Formula	Space group	System	Theory	Remark	Result
gaseous triisopropylgallium (Ga(iPr)3)	-	Ga atom (bonded to 3 C), isolated molecule	r²SCAN ΔSCF on r²SCAN+rVV10 geometries	its lab check passed, but lacked some of these elements; its calibration, in a metal, may not carry over	Ga 2p3/2 core-electron binding energy (CEBE) relative to vacuum after calibration to a single measured line 1122.53 eV
reactant complex of the gas-phase protolysis Cu(iPr-amd) + HCOOH → Cu(HCOO) + HiPr-amd	-	singlet; HiPr-amd: N,N'-diisopropylacetamidine, iPr-amd: N,N'-diisopropylacetamidinate	PBE0-D3(BJ)//ωB97X-D3(BJ)	not checked against measurements	enthalpy relative to the separated reactants at 298 K -74.2 kJ/mol
the gas-phase reaction CH3Br → CH3 + Br	-	-	ωB97M-V//PBE0-D3(BJ)	-	ΔH_298K of reaction 285.3 kJ/mol
metal-ferroelectric-metal stack of (001)-oriented P4mm KNbO$_3$ and Pd(001) electrodes at zero bias	-	17 cation planes thick, ending in KO, fcc Pd strained to fit the film, abrupt single-domain model, planes counted from the interface that the polarization points away from	r²SCAN+rVV10	not checked against measurements	LDOS at E$_F$ (cation plane 1) 0.028 per eV per cation; LDOS at E$_F$ (cation plane 2) 0.037 per eV per cation; LDOS at E$_F$ (cation plane 3) 0.0012 per eV per cation; LDOS at E$_F$ (cation plane 4) 0.0034 per eV per cation; LDOS at E$_F$ (cation plane 5) 4.9e-05 per eV per cation; LDOS at E$_F$ (cation plane 6) 0.00037 per eV per cation
amorphous oxide of In and Ga in the atomic ratio 3:1	-	O atom (bonded to 4 In; 3.50 Å from the defect) at an O vacancy (charge 0; the missing O was bonded to 2 In and 1 Ga; nearest metals Ga at 1.6 Å, In at 2.2 Å, In at 2.6 Å, Ga at 3.0 Å and In at 3.6 Å)	r2SCAN	not checked against measurements; a learned potential made the glass; with the core hole its sign may differ	initial-state contribution to the O 1s binding energy shift from the average over O atoms in the defect-free film 0.02 eV; initial-state ΔBE(O 1s) vs. the same atom without the defect -0.22 eV
a regular Zn-O bond near the interface of amorphous HfO2 on amorphous In3GaZn2O8	-	0.4 Å into the amorphous HfO2 from interface 2, total charge 0, reaction: Zn-O + H2 → Zn-H + H-O	HSE06	one path at one site in one model; the bonds that change differ from those named; not checked against measurements	forward reaction barrier 0.92 eV; E$_a$,rev 0.90 eV; ΔE$_{rxn}$ 0.02 eV
one H$_2$O molecule on a defect-free, unsupported hexagonal SiO$_2$ bilayer membrane	-	-	r²SCAN+rVV10	r2SCAN+rVV10 missed its lab check on the few such cases measured	saddle-point energy for passage through the sheet, referenced to the gas phase 0.074 eV; physisorption energy E$_{phys}$ (negative if exothermic) -0.201 eV; intrapore well energy relative to the isolated guest -0.41 eV; through-plane migration barrier (physisorbed state → TS) 0.275 eV; barrier height from the potential well within the aperture to the top of the permeation energy profile 0.48 eV
MoO$_2$Br adsorbed on Si-terminated t-MoSi$_2$(112)	-	-	rev-vdW-DF2	this method missed its lab check; the surface itself rearranges	adsorption energy ΔE$_{ads}$ (exothermic negative) -4.90 eV; E$_{form}$ using solid Mo and HBr, H$_2$O and H$_2$ gases as references -3.18 eV
a-InGaZnO$_4$ cooled at a rate of 3 × 10¹² K/s	-	In atom (bonded to 5 O and 1 H; to 5 O without the defect; 2.13 Å from the defect) at interstitial H (charge -1; as H on metal; nearest metals Ga at 1.6 Å, In at 2.1 Å, Zn at 2.6 Å, Zn at 3.2 Å and Zn at 3.3 Å)	r2SCAN	not checked against measurements; a learned potential made the glass; usually not the lowest form at this charge; includes a lasting rearrangement of the glass; without the cell's charged background, about 0.2 eV higher per unit of positive charge; with the core hole its sign may differ	initial-state contribution to the In 1s binding energy shift from the average over In atoms in the defect-free film 0.75 eV; initial-state ΔBE(In 1s) vs. the same atom without the defect 0.60 eV
polar orthorhombic (Pca21) HfO$_2$ with Y on 18.8% of the cation sites and compensating vacancies on 4.69% of the O sites	-	zero pressure, one Hf$_{26}$Y$_6$O$_{61}$ SQS	HSE06	not checked against measurements; the polar phase is strongly distorted	theoretical E$_{gap}$ (counting any defect levels) 5.56 eV
gaseous ReO2F	-	name: fluorodioxorhenium	CCSD(T)//ωB97X-D3(BJ)	not checked against measurements	vertical IE 10.29 eV; adiabatic IE 10.18 eV; vertical electron affinity 1.72 eV; AEA 2.12 eV; E(neutral) − E(anion) at the anion's equilibrium geometry 2.43 eV
amorphous InGaZnO_x (In/Ga/Zn molar ratio 2/1/2)	-	O atom (bonded to 3 In; 2.98 Å from the defect) at interstitial H (charge -1; as H on metal; nearest metals Zn at 1.8 Å, In at 1.8 Å, Zn at 3.0 Å, Ga at 3.0 Å and In at 3.0 Å)	r2SCAN	not checked against measurements; a learned potential made the glass; usually not the lowest form at this charge; includes a lasting rearrangement of the glass; without the cell's charged background, about 0.2 eV higher per unit of positive charge; with the core hole its sign may differ	initial-state contribution to the O 1s binding energy shift from the average over O atoms in the defect-free film -0.64 eV; initial-state ΔBE(O 1s) vs. the same atom without the defect -0.26 eV
an adlayer of atomic H on Ni/Si-terminated NiSi(111)	-	1.16 nm² cell	optB88-vdW//rev-vdW-DF2	not checked against measurements; the surface itself rearranges	E$_f$ per adsorbate at 10.4 nm⁻² (average, referenced to H$_2$(g)) -0.21 eV; E$_f$ per adsorbate at 23.3 nm⁻² (average, referenced to H$_2$(g)) 0.09 eV
reaction NH2* + NH* → NH3* + N* on N/Ti-terminated TiN(100)	-	-	rev-vdW-DF2	-	length of the breaking N-H bond in the transition state 1.23 angstrom; N-H bond length in the transition state (forming bond) 1.40 angstrom; abs(ν$_{imag}$) at the TS, rigid slab 1021 cm-1; net charge on the adsorbate at the saddle point (Bader partitioning) -0.93 e; ZPE correction to E$_a$,fwd -0.02 eV
Co (0001), bare	-	reaction H2 → H* + H*, cell footprint 0.84 nm²	RPBE//r²SCAN+rVV10	r2SCAN+rVV10 missed its lab check on barriers	transition-state energy relative to the adsorbed state 0.07 eV; transition-state energy relative to the separated reactants 0.06 eV
fcc Cu Σ7 (321)[-111] symmetrical tilt boundary containing Al	-	solute on the most highly compressed Cu site, 0.96 nm² of boundary per solute atom	r2SCAN	this method missed its lab check	ΔE$_{seg}$ (bulk Cu substitutional reference, negative = exothermic segregation) 0.08 eV
an isolated pair of neutral Cs and Lu atoms	-	lowest electronic state found, relative to the separate atoms	scalar-relativistic PBE0	not checked against measurements	interatomic potential at 1.5 Å 45.67 eV; interatomic potential at 1.6 Å 32.45 eV; interatomic potential at 1.8 Å 16.62 eV; interatomic potential at 2 Å 8.486 eV; interatomic potential at 2.2 Å 4.312 eV; interatomic potential at 2.4 Å 2.126 eV
gas-phase reaction RuCpI(CO)2 → RuCpI(CO) + CO	-	-	CCSD(T)//PBE0-D3(BJ)	-	bond dissociation energy at 298 K (as an enthalpy) 162.1 kJ/mol
cyclo-C(CH$_3$)(NCH$_3$)N(CH$_3$)SiH adsorbed on Ir(111)	-	-	rev-vdW-DF2	this method missed its lab check; a bond is so stretched that an adsorbate may be little more than its pieces; some starts fell apart, so it may be short-lived	energy of formation from CH$_4$(g), NH$_3$(g), SiH$_4$(g) and H$_2$(g) 1.79 eV
hexagonal TaN	P-6m2	B$_\text{i}$ diffusion, in its stable configuration B displaces N and occupies its site, in the direction of fastest diffusion, which lies in the (001) plane	r²SCAN+rVV10 + harmonic transition-state theory on rescaled r²SCAN geometries and vibrations	not checked against measurements; the path seems to pass a lower site, so the real barrier is higher; most of the impurity would be trapped at vacancies, so a measured diffusivity would be lower; reaching this path from the most stable site may cost more	base-10 logarithm of the diffusivity D (m²/s) at 100 °C -14.4; base-10 logarithm of the diffusivity D (m²/s) at 400 °C -11.0; base-10 logarithm of the diffusivity D (m²/s) at 800 °C -9.5; Arrhenius activation energy E$_a$ of diffusion at 400 °C 0.56 eV; log10 D$_0$ (D$_0$ in m²/s, T = 400 °C) -6.8
the reaction CHCC* → CCC* + H* on Al/Co-terminated CoAl(110)	-	-	harmonic transition-state theory on RPBE//rev-vdW-DF2	the program warned about an electronic state	log10(k$_f$/s⁻¹) at 200 °C 7.1; log10(k$_f$/s⁻¹) at 300 °C 8.1; log10(k$_f$/s⁻¹) at 400 °C 8.9; lg(k$_{rev}$/s⁻¹) at 300 °C, site-normalised, unit coverages 5.5
first transition state in the aqueous cleavage of the Si-Cl bond of SiCl3-Cl by HF2⁻	-	3 further explicit waters, etchant at 1 mol/L, associative path; at this point: Si-F forms	B3LYP-D4/C-PCM	-	length of the Si–Cl bond to the leaving group 2.102 angstrom; magnitude of the imaginary vibrational frequency 163 cm-1; bond-forming Si–F distance 2.402 angstrom; angle of the bond being formed to the leaving-group bond 180 degrees
gas-phase reaction GaH2(OtBu) → GaH2(OH) + Me2C=CH2	-	-	ωB97M(2)//PBE0-D3(BJ)	not checked against measurements	ΔH_298K for the reaction 60.2 kJ/mol
Fe6/W(110)	-	lowest-energy 3D or upright configuration	r²SCAN+rVV10	-	shortest Fe-Fe internuclear distance in the cluster 2.29 angstrom; distance to the nearest surface W atom 2.41 angstrom; cluster charge by Bader (QTAIM) partitioning 0.00 e; m$_s$ of the cluster (Hirshfeld, net) 17.5 Bohr magnetons; cluster/support interaction energy with the isolated cluster kept at its adsorbed geometry (positive for attraction) 15.26 eV
an extra Na atom in amorphous TiSi2O6	-	charge +1, mean over cells' lowest sites	r2SCAN	this method missed its lab check; a learned potential made the glass	shortest Na–X distance (X = any atom) 2.41 angstrom
*CH$_3$CHCH$_2$ → *CH$_2$CHCH$_2$ + *H on CH$_3$C*-precovered Rh(111), 4.0 CH$_3$C* nm⁻²	-	1.01 nm² of surface per periodic cell	rev-vdW-DF2	this method missed its lab check on clean surfaces' barriers; any barrier to entering the layer is left out	E$_{TS}$ relative to the gas-phase reactant -0.68 eV
the gas-phase dissociation CF2ClCF2Cl⁺ (much stretched) → CF2ClCFCl + F⁺	-	parent molecule: 1,2-dichlorotetrafluoroethane	ωB97M-V//ωB97X-D3(BJ)	not checked against measurements; DFT may falsely share the charge between the ion's pieces	dissociation energy at 0 K 10.95 eV
Si–N bond cleavage in SiH$_2$(NH$_2$)–NHSiH$_3$ (cluster model of H-rich nitride or polysilazane) by H$_3$PO$_4$ in aqueous solution	-	with 3 extra explicit water molecules and 1 M etchant, via an associative route	LC-ωPBE-D3(BJ)/SMD//B3LYP-D4	this method missed its lab check; probably overstates the barrier, as another protonated group would leave first; ωB97M-V's Si-N barriers are far below those from measured etch rates	Gibbs energy of activation at 25 °C taken as the largest increase from the reactants or any preceding minimum 34.3 kJ/mol; log10 of the per-bond transition state theory rate in s⁻¹ at 25 °C in 1 M etchant 6.8
H$_2$S on clean amorphous Al$_2$O$_3$	-	molecularly adsorbed at 0.90 per nm²	r²SCAN+rVV10	one small patch, and a learned potential made the glass; at best metastable, as a reacted form is lower in r2SCAN+rVV10	d$_{min}$(S_ads-Al_surf) 2.48 angstrom; shortest H···O hydrogen-bond distance (adsorbate S-H donor) 2.24 angstrom; largest change in S-H bond length on adsorption 0.017 angstrom
Si3Ge (P-4m2) with In on 2.08% of the Ge sites (2.5×10²⁰ cm⁻³)	-	ordered alloy, periodic array of neutral dopants, at the undoped r2SCAN lattice, no spin-orbit coupling	r2SCAN	not checked against measurements	host-core-aligned shift of the valence band maximum (VBM) with doping 0.098 eV; unfolded weight at the valence band edge E$_v$ 80 %; In contribution to the valence band maximum 5.3 %; change in CBM energy due to doping, with the host atom cores as reference 0.022 eV; fraction of spectral weight preserved at the conduction band edge 99 %; CBM weight on In 1.0 %
dangling bond on an N atom bonded to three Ga, near the Al$_2$O$_3$–GaN(0001) interface	-	1.0 Å into the GaN from interface 2, the N face, (000-1), of GaN against Al2O3, total charge 0, reaction: N• + H2 → N-H + H	HSE06 + transition-state theory with a kT/h prefactor	one path at one site in one model; not checked against measurements	log10(k$_{rev}$/s⁻¹) with zero-point energy correction at 125 °C 6.1; log10(k$_{rev}$/s⁻¹) with zero-point energy correction at 400 °C 9.1
surface-bound AlH(CH$_3$)$_2$Cl on aluminum-terminated θ-CuAl$_2$(001)	-	-	rev-vdW-DF2	this method missed its lab check; an adsorbate has partly split	E$_{form}$ using solid Al and CH$_4$, HCl and H$_2$ gases as references -1.47 eV